First-principles data

a-InGaZnO$_4$ with OH coverage of 6.9 nm⁻², In atom (in C5H8InO3; bonded to 3 O, and to 2 O of the surface) of the adsorbed product of the step O-In(acac)2* + H2O → O-In(OH)(acac)* + Hacac (earlier: In(acac)3 binds at O-H and loses acac as Hacac), at a coverage of 0.86/nm²
functional: HSE06 ΔSCF on r²SCAN+rVV10 geometries
remark: not checked against measurements; one small patch, and a learned potential made the glass; the surface is metastable, as it has a lower form; the product may have lower forms
core-level In 3d5/2 binding-energy shift (relative to In bonded to 6 O in gaseous In(acac)3): -0.10 eV